## short-circuited Ir(111)/Hf₀.₅Zr₀.₅O₂(111)/Ir(111) capacitor with the film in the ferroelectric Pca2_1 phase, 6 cation planes thick, ordered alloy, fcc Ir strained to fit the film, abrupt single-domain model, polarization counted from cubic fluorite, with 1/2 N added for each outermost cation at its top interface, at the top electrode
r2SCAN+rVV10 results
remark: this method missed its lab check; includes any change in the interface's bonding
change in the electron barrier on polarization switching (pointing away from the electrode minus toward it): 0.53 eV
effective screening length: 0.078 Å